Formula, Space group, System, Theory, Remark, Result
a-HfO2 (6.7 OH/nm²), -, "reaction SiMe2(tBu)(NMe2) → SiMe2(tBu)* + NMe2* (with further changes of bonds; SiMe2(tBu)(NMe2) = (tert-butyl)(dimethylamino)dimethylsilane), 1.19 nm² cell, gas at 10 Pa", transition-state theory on rev-vdW-DF2//r2SCAN+rVV10, this method missed its lab check on sticking probabilities; a lower path may exist; one patch of a glass that a learned potential made; with estimated vibrations, "log10 of the surface reaction rate constant relative to the adsorbed state, k in s⁻¹, T = 250 °C -8.9"
3C-silicon carbide, F-43m, "Fe at an interstitial site, neutral, 2 unpaired electrons, 1e20 defects/cm³", r2SCAN + T-matrix and Boltzmann transport, this method missed its lab check; leaves out scattering by the defect's spin or reorientation; may not be converged in the phonon mesh, lattice thermal conductivity κL at 200 K 272 W/(m K); lattice thermal conductivity κL at 400 K 156 W/(m K); lattice thermal conductivity κL at 600 K 113 W/(m K)
amorphous indium gallium zinc oxide with an atomic ratio of In:Ga:Zn = 2:1:3, -, "H atom (of a hydroxyl; nearest O at 1.019 and 1.54 Å; its O has Zn at 2.03 Å (which has 4 O), In at 2.16 Å (5 O), In at 2.41 Å (6 O)) at interstitial H (charge +1; as a hydroxyl; nearest metals Zn at 2.4 Å, Zn at 2.4 Å, In at 2.7 Å, In at 2.8 Å and In at 2.8 Å)", HSE06 on r2SCAN geometries, "such values missed their lab check, which had only other elements; a learned potential made the glass", C_Q(²H) 0.151 MHz; ηQ 0.08
RuO4 adsorbed on Al-terminated RuAl(100) precovered with 2.8 CH3 per nm², -, 1.07 nm² cell, r2SCAN+rVV10//rev-vdW-DF2, the same calculation in rev-vdW-DF2 missed its lab check on clean surfaces; the surface itself rearranges, energy of adsorption (negative = exothermic) -8.42 eV; adsorption energy penalty vs. the clean surface (positive = weaker binding) -0.13 eV
perovskite SrTiO3 with 1 Al for Ti and 1 interstitial H in 4 formula units, -, "lowest arrangement found, stress-free, space group P1, pseudocubic axes a ≤ b ≤ c", PBEsol, "not checked against measurements; the cell is polar, so this may be a frozen ferroelectric's response; omits the quantum motion that keeps real SrTiO3 non-polar; includes local shifts around the defects", P_ionic from formal oxidation states 15.3 μC cm⁻²
hydrogen-terminated Si(111) surface, -, "reaction Si3H8(g) + H* → SiH3* + Si2H6(g) (exchange with a surface group; the molecule's Si atom gives one of its own H atoms to the leaving group, and takes the surface's) at a surface Si atom, 1.15 nm² cell", transition-state theory on r2SCAN+rVV10, not checked against measurements; a higher saddle may lie on the way, log10 of the rate in s⁻¹ per unoccupied site for gas-phase reactant at 1 Torr crossing the barrier at 400 °C -10.3; log10 of the rate in s⁻¹ per unoccupied site for gas-phase reactant at 1 Torr crossing the barrier at 600 °C -7.5; log10 of the rate in s⁻¹ per unoccupied site for gas-phase reactant at 1 Torr crossing the barrier at 800 °C -5.7; log10 of the rate in s⁻¹ per unoccupied site for gas-phase reactant at 1 Torr crossing the barrier at 1000 °C -4.5; log10 of the rate coefficient in s⁻¹ for crossing the barrier out of the adsorbed state at 400 °C -0.9; log10 of the rate coefficient in s⁻¹ for crossing the barrier out of the adsorbed state at 600 °C 2.1
Gd-doped polar orthorhombic HfO2 (Pca2₁) with Gd on 12.5% of cation sites and charge-compensating vacancies on 3.12% of O sites, -, "(001) film at -2% biaxial strain, one quasi-random Hf28Gd4O62 cell, single domain, axis 1 the long one and 3 along the polarization as counted from fluorite", r²SCAN, not checked against measurements, e31 piezoelectric coefficient -0.03 C/m2; e32 piezoelectric coefficient -1.16 C/m2; e15 piezoelectric coefficient 0.35 C/m2; e24 piezoelectric coefficient 0.78 C/m2
Al(iPr-amd)Cl2 adsorbed on Al/Co-terminated CoAl(110), -, "iPr-amd: N,N'-diisopropylacetamidinate", optB88-vdW//rev-vdW-DF2, the same calculation in rev-vdW-DF2 missed its lab check; the program warned about an electronic state, "energy of adsorption (negative = exothermic) -1.60 eV; formation energy E_f with respect to solid aluminum and gaseous CH4, NH3, HCl and H2 1.04 eV"
atomic O adsorbed on Ru(0001) precovered with 2.5 acac per nm², -, "1.59 nm² cell, acac: acetylacetonate", rev-vdW-DF2, -, "net Bader charge of the adsorbate -0.89 e; work function change upon adsorption, ΔΦ -0.02 eV; highest harmonic wavenumber of the adsorbate 463 cm^-1"
bare α-Al2O3(0001), -, "reaction Al* + SiBr4(g) → [1 Si in Al's place, with 1 Br adsorbed]* + AlBr3(g) at a top Al atom (originally bonded to 3 O), 1.37 nm² cell", HSE06-D3(BJ)//r2SCAN+rVV10, not checked against measurements, ΔE_rxn of the conversion -1.92 eV
Gd-doped 180° (010) domain wall (Gd on the Zr site) in the polar orthorhombic Pca2_1 phase of ZrO2, -, "with the tetragonal pattern reversed and the polar layers in register, which is locally Pbca, charge -1, defect at (0, 0, 0) of the non-polar parent's cell, one defect per 54 Å² of wall", r2SCAN on r2SCAN+rVV10 geometries, "not checked against measurements; uncorrected for its images' field, which can attract the wall", "E_bind (defect–wall, positive when attractive) 0.055 eV; magnitude of ΔE between the domains on either side of the wall 0.000 eV"
gas-phase dissociative ionization e⁻ + Hf(vinyl)4 → Hf(vinyl)3 + C2H3⁺ + 2 e⁻, -, -, B2GP-PLYP-D3(BJ)//ωB97X-D3(BJ), not checked against measurements, minimum energy thermochemically required for the reaction at 0 K 12.37 eV
"monolayer MoS2, with one top S in 16 missing", -, "etch step HCl(g) → Cl (on 1 Mo) + H (on 2 Mo) (HCl splitting its H-Cl bond, starting over Mo and S), 1.40 nm² cell", r2SCAN+rVV10, -, "Cl-H separation at the saddle point (bond broken in the reaction) 1.64 Å; lower bound on ν‡, the imaginary frequency at the saddle point 886 cm^-1"
an isolated pair of neutral Ge and Os atoms, -, "lowest electronic state found, relative to the separate atoms", scalar-relativistic r2SCAN, "not checked against measurements; lacks spin-orbit coupling, which matters here", interaction potential at an internuclear distance of 1 Å 180.9 eV; interaction potential at an internuclear distance of 1.1 Å 113.0 eV; interaction potential at an internuclear distance of 1.2 Å 70.88 eV; interaction potential at an internuclear distance of 1.3 Å 44.36 eV; interaction potential at an internuclear distance of 1.4 Å 26.72 eV; interaction potential at an internuclear distance of 1.5 Å 15.12 eV
bare Co(0001), -, "ordered monolayer of the phosphonic acid C8H19O3P (R-PO(OH)2 → RPO3* + H2, R = octyl), 4.76 molecules per nm², 1 per cell", optB88-vdW on rev-vdW-DF2 geometries, this kind of calculation missed its lab check; such changes were mostly too negative; noisy by about 0.05 eV, ΔΦ -1.77 eV
bare (110)-oriented molybdenum surface, -, "Si atom (bonded to 3 H and N, and to 3 Mo of the surface) of intact adsorbed SiH3(NiPr2), coverage 0.89 per nm²", r2SCAN on r2SCAN+rVV10 geometries, "at best metastable, as a reacted form is lower", "Bader atomic charge q(Si) in the electronic ground state 1.85 e; net Bader charge of the core-ionized silicon atom, core-hole charge included 0.93 e; screening electrons gained by the adsorbate with the core hole (Bader count, which overstates charge transfer) 0.96"
the gas-phase dissociative ionization e⁻ + SnCl2(NEtMe) → SnCl(NEtMe)⁺ + Cl + 2 e⁻, -, -, PBE0-D3(BJ)//ωB97X-D3(BJ), not checked against measurements, minimum energy thermochemically required for the reaction at 0 K 9.96 eV
Eu-doped polar orthorhombic Hf0.5Zr0.5O2 (Pca2₁) with Eu on 6.25% of cation sites and charge-compensating vacancies on 1.56% of O sites, -, "stress-free, one quasi-random Hf15Zr15Eu2O63 cell, single domain, axis 1 the long one and 3 along the polarization as counted from fluorite", HSE06, not checked against measurements, C11 342 GPa; C22 388 GPa; C33 386 GPa; C23 126 GPa; C13 103 GPa; C12 134 GPa
gas-phase dissociative electron attachment e⁻ + GeH2MeCl → GeH2Me + Cl⁻, -, -, B2GP-PLYP-D3(BJ)//ωB97X-D3(BJ), not checked against measurements, minimum energy thermochemically required for the reaction at 0 K 0.72 eV
"dangling bond on a silicon atom with two nitrogen and one oxygen nearest neighbors, in the vicinity of the Si2N2O/Si(001) interface", -, "3.5 Å into the amorphous Si2N2O from interface 1, total charge 0, reaction: Si• + HCl → Si-Cl + H", r²SCAN, one path at one site in one model; an end point may not be fully relaxed; not checked against measurements, reaction energy at infinite separation of reactants and products 0.93 eV
solid C12H28O4Si (SMILES CC(C)O[Si](OC(C)C)(OC(C)C)OC(C)C), -, "molecular crystal, space group I41/a, 2 formula units per primitive cell", PBE0-D4//rev-vdW-DF2, the same calculation in rev-vdW-DF2 missed its lab check on differences between like compounds; melting and decomposition are ignored, log10 vapour pressure (Pa) at 0 °C 2.5; log10 vapour pressure (Pa) at 25 °C 3.8; log10 vapour pressure (Pa) at 50 °C 5.0; log10 vapour pressure (Pa) at 100 °C 6.9; T_sub(P_vap = 1 Torr) 268 K
interstitial O in amorphous Ga-Zn oxide (Ga:Zn = 5:1), -, "at a site where it rests at charge 0 as a peroxide ion, with O bonded to Ga at 1.90 Å, and O bonded to Ga at 1.92 Å, Ga at 2.01 Å, Fermi level at the conduction band minimum, against ½O2", HSE06, "a learned potential made the glass; not checked against measurements, and a related check on crystals missed; one site in one model", charged-state formation energy (q = 0) 1.25 eV; charged-state formation energy (q = -2) -1.97 eV
*AlCl3F → *AlCl3 + *F on Al3Ta(110) (Al-terminated), -, -, harmonic transition-state theory on optB88-vdW//rev-vdW-DF2, the same calculation in rev-vdW-DF2 missed its lab check on barriers, "log10 of the forward rate constant in s⁻¹ at 200 °C 9.4; log10 of the forward rate constant in s⁻¹ at 300 °C 10.0; log10 of the forward rate constant in s⁻¹ at 400 °C 10.5; lg(k_rev/s⁻¹) at 300 °C, site-normalised, unit coverages 10.6"
the gas-phase dissociative ionization e⁻ + SiBr2 → SiBr + Br⁺ + 2 e⁻, -, -, r2SCAN-D4//ωB97X-D3(BJ), not checked against measurements, minimum energy thermochemically required for the reaction at 0 K 15.54 eV
reaction H2O* → OH* + H* on Si-terminated CoSi2(111) precovered with 5.4 SiCl per nm², -, 1.12 nm² cell, r2SCAN+rVV10//rev-vdW-DF2, the same calculation in rev-vdW-DF2 missed its lab check on clean surfaces' barriers; any barrier to entering the layer is left out, transition-state energy referenced to the vapor-phase reactant -0.17 eV
amorphous indium gallium zinc oxide with an atomic ratio of In:Ga:Zn = 5:1:6, -, "O atom (bonded to 1 In and 3 Zn at 1.93 to 2.21 Å), defect-free, quenched sample 4", r²SCAN, such values missed their lab check; a learned potential made the glass, oxygen-17 quadrupolar coupling C_Q 3.38 MHz; ηQ 0.28
"W (110), bare", -, "H2O adsorbed on a full inhibitor layer of 3-hexyne (bound by hexyne → C6H9* + ½ H2; 3.4 per nm²), 1.48 nm² cell", r2SCAN+rVV10, -, shift in the slab cell's dipole moment caused by adsorption (positive end towards vacuum counted as positive) 0.11 e Å; adsorption-induced work function change -0.13 eV; vibrational zero-point term in the adsorption energy 0.10 eV; harmonic ΔS of adsorption at 250 °C and 1 bar -159 J/(mol K)
hydroxylated wz-ZnO(0001) (5.6 μ-OH nm⁻²), -, "surface O atom (bonded to H and Zn, and to Al of the adsorbate; 0.7 Å above the adsorbate-free surface's top heavy atom) beside the adsorbed product of the step O-H* + AlCl3 → O-AlCl2* + HCl, coverage 0.92 per nm²", HSE06 ΔSCF on r2SCAN+rVV10 geometries, "its lab check passed, but had no case like this; the slab has an unscreened polarization field; the slab's own field lowers the top's lines by roughly 0.2 eV against the substrate's; the product may have lower forms", O 1s core-electron binding energy (CEBE) from the adsorbate-free substrate's vacuum level on a scale anchored to one measured line 535.73 eV; oxygen 1s core-electron binding energy shift (ΔCEBE) from the same level in the substrate 2.62 eV
gas-phase dissociation Si(NH2)(OMe)2 → Si(OMe)2 + NH2, -, -, CCSD(T)//ωB97X-D3(BJ), not checked against measurements, BDE at 0 K 2.42 eV
oxygen vacancy complexed with 2 F in the vicinity of the interface of amorphous Al2O3 with bixbyite-type In2O3(001), -, 1.2 Å into the amorphous Al2O3 from interface 1, HISS, one site in one model; a lower structure may be missing; not checked against measurements, binding energy (positive if bound) relative to 2 free F atoms (Fermi level at the VBM of bixbyite In2O3) 2.49 eV; binding energy (positive if bound) relative to 2 free F atoms (Fermi level at mid-gap of bixbyite In2O3) 6.04 eV; binding energy (positive if bound) relative to 2 free F atoms (Fermi level at the CBM of bixbyite In2O3) 9.58 eV
elementary step MoO(NH)Cl3* → MoO(HCl)NCl2* on β-Mo2N(001) with Mo/N termination, -, -, rev-vdW-DF2, this method missed its lab check; no saddle was found on the path; the top lies below the separated reactants or products, peak energy of the proposed reaction pathway with respect to the adsorbed reactant 1.25 eV
"AlN, layered hexagonal, buckling suppressed by constraint, cation-site dopants Ca (8.33%) and Si (8.33%)", -, "clamped to the wurtzite phase's (0001) plane at -1% biaxial strain, one quasi-random Al40Ca4Si4N48 cell", r²SCAN, not checked against measurements, total energy relative to the wurtzite-structure film 550.3 meV per formula unit